Computed values

Task: estimate the DFT-PBEsol result for GaAl3PAs3 (R3m).
Answer: calculated bandgap energy 1.23 eV

Q: What does DFT-r2SCAN give for CdZn7S5Se3 (P3m1, #156)?
A: The formation energy is -0.89 eV/atom.

Q: What does DFT-r2SCAN give for CsNaK2I4 (P2/m, #10)?
A: The average volume per atom is 45.9 A^3/atom.

Task: estimate the DFT-r2SCAN result for CaSnSSe (Pmm2).
Answer: average volume per atom 25.8 A^3/atom

Q: What does DFT-r2SCAN give for HfZr2C3 (P3m1, #156) (ε_biax = -1.6% in the (0001) plane)?
A: The average volume per atom is 16.0 A^3/atom.

Q: What does PET-OMAD-S (machine-learned potential) give for V5Mo2 (I4/mmm, #139) (under an applied pressure of 10 GPa)?
A: The frequency of the lowest Γ-point optical mode (negative values denote imaginary frequencies) is 57.51 1/cm.

Q: What does r²SCAN+D3(BJ) give for InSb3STe2Se3 (Cm, #8)?
A: The average volume per atom is 28.3 A^3/atom.

Q: What does DFT-PBEsol give for PbCd3Se2Te2 (Amm2, #38) (remark: without LO-TO splitting)?
A: The top zone-centre optical mode is 191 1/cm.